First-principles data

Formula	Case	Method	Remark	d(E_T − E_V)/dp, +4/+3 level [meV/GPa]	d[E_C − ε(+4/+3)]/dP [meV/GPa]
rhombohedral perovskite LAO	nitrogen substituting for oxygen complexed with nitrogen substituting for oxygen, in its lowest form at each charge	DD-r2SCAN	rough, as the host's stress is far from linear; depends on the cell's size; not checked against measurements	-32	24